DFT results

Crystal	Space group	System	Theory	Remark	Reduction in lattice thermal conductivity at 300 K [%]	1/κ_defective − 1/κ_pristine at 300 K [m K/kW]
3C-SiC	F-43m	Ni on C's site, neutral, 1e20 defects/cm³	PBEsol (partly with r2SCAN force constants) + T-matrix and Boltzmann transport	the same calculation in r2SCAN missed its lab check; may not be converged in the phonon mesh; from a small supercell, whose images affect the defect strongly; the force constants are rough	76	6.6
wurtzite AlN	P63mc	C on Al's site, neutral, 1 unpaired electron, C relaxed off the site, 1e20 defects/cm³, averaged over directions	PBEsol (partly with r2SCAN force constants) + T-matrix and Boltzmann transport	the same calculation in r2SCAN missed its lab check; leaves out scattering by the defect's spin or reorientation	44	2.5
alpha-Al2O3	-	F_O center, charge -1, F relaxed off the site, like an interstitial beside a vacancy, no free-carrier scattering, 1e20 defects/cm³, averaged over directions	HSE06 (partly with r2SCAN force constants) + T-matrix and Boltzmann transport	the same calculation in r2SCAN missed its lab check on dopants that give free carriers; the defect's scattering is probably a little low	33	13